When NaFeF3 (space group Cmcm) is calculated with r2SCAN+U shifted to the HSE06 gap, the direct-transition absorption onset at α = 1 × 10⁴ cm⁻¹ is 4.27 eV, the theoretical absorption onset energy minus bandgap is 0.50 eV, the direct-transition absorption onset at α = 10 × 10⁴ cm⁻¹ is 7.93 eV, the direct absorption coefficient at 589 nm is 0.00 per μm and the ideal solar cell efficiency for a 0.5 μm thick absorber with direct absorption only is 0.0 %.

When C14H12F2N4S2 (space group #2) is calculated with r2SCAN+rVV10, the effective mass m_n* for electrons 21° away from [1−1−1] is 2.7 mₑ, the effective electron mass at 26° to the a* axis is 3.8 mₑ and the effective mass m_n* for electrons 8° away from [01−1] is 35 mₑ.

When Zr5RhSb3 (space group P63/mcm) is calculated with DFT (r2SCAN), the intraband plasma frequency is 2.72 eV, the Fermi velocity v_F (rms) is 2.58 ×10⁵ m/s, the interconnect figure of merit ρλ is 18.7 ×10⁻¹⁶ Ω m², the lowest Drude plasma frequency is 2.21 eV, the maximum plasma frequency is 3.52 eV and the ρλ product along the best axis is 12.0 ×10⁻¹⁶ Ω m².

When C14H20O3 (space group #2) is calculated with r2SCAN+rVV10, the effective hole mass along a direction 14 degrees from the crystallographic b axis is 9.2 mₑ, the hole effective mass at 20° from the c* axis is 14 mₑ and the hole effective mass at 15° from the a axis is 35 mₑ.

When K2Ag2PuSe4 (space group #12) is calculated with r2SCAN+rVV10, the formation enthalpy is -1.16 eV atom⁻¹.

When Rb2YBiSe4 (space group #10) is calculated with r2SCAN+rVV10 shifted to the HSE06 gap, the refractive index n (λ → ∞) is 2.58, the high-frequency dielectric constant ε_∞ is 6.64, the refractive index at 589 nm is 2.85, the long-wavelength refractive-index anisotropy is 0.215, the birefringence (λ = 589 nm) is 0.340 and the direct-transition absorption onset at α = 1 × 10⁴ cm⁻¹ is 2.73 eV.

When CaCrGe2O6 (space group P21/c) is calculated with r2SCAN+U, the magnitude of e²qQ/h at the Cr site is 9.65 MHz and the position of the highest-frequency peak in the chromium NQR spectrum is 4.85 MHz.

When V4CoRh4 (space group I4/mmm) is calculated with DFT (r2SCAN), the mean V spin moment together with the spin it induces in its surroundings is 0.57 Bohr magnetons and the mean Co spin moment together with the spin it induces in its surroundings is 1.03 Bohr magnetons.